First-principles data

Within DFT-PBEsol, a (0001) slab of Co3La3Sb [No. 176] (film 10.6 angstroms in thickness) is found to have a computed energy band gap of 0.0 eV.